{"compound": "4H-SiC", "system": "point defect Ga_C, 4H polytype, hexagonal (h) C site, charge -1", "method": "HSE06 (partly with r2SCAN force constants) + T-matrix", "remark": "not checked against measurements; the defect's scattering is probably a little low; a weak resonance can come from the cell's size", "resonance frequency for phonon scattering [THz]": 5.0}